r2SCAN meta-GGA gives NaRuO₄ in I4₁/a a first-stage gravimetric O₂ release capacity of 8.5 %. r2SCAN meta-GGA predicts that Ag₂BiNbO₆ in R3 has a first-stage gravimetric O₂ release capacity of 2.6 %. r2SCAN meta-GGA predicts that LiSr₂IrO₆ in P1 has a first-stage gravimetric O₂ release capacity of 1.9 %. r2SCAN meta-GGA gives KIrO₄ in I4₁/a a first-stage gravimetric O₂ release capacity of 5.4 %. r²SCAN+U gives BiCoGeO₅ in Pbam a first-stage gravimetric O₂ release capacity of 1.3 %. r2SCAN meta-GGA gives NdCu₃Ni₄O₁₂ in R3̄ a first-stage gravimetric O₂ release capacity of 2.5 %. r2SCAN meta-GGA gives Ba₄La₂Cu₄Ta₂O₁₇ in P4/mmm a first-stage gravimetric O₂ release capacity of 0.9 %. r2SCAN meta-GGA predicts that PtRhO₄ in P2/m has a first-stage gravimetric O₂ release capacity of 2.9 %. r²SCAN+U predicts that Tl₂CoTeO₇ in Imma has a first-stage gravimetric O₂ release capacity of 3.8 %. r²SCANh gives K₂₄Ir₈O₃₃ in Fmm2 (species: O2, start: crystal) a first-stage gravimetric O₂ release capacity of 0.5 %. r²SCAN+U gives Ag₂W₂O₇ in Fd3̄m a first-stage gravimetric O₂ release capacity of 2.3 %.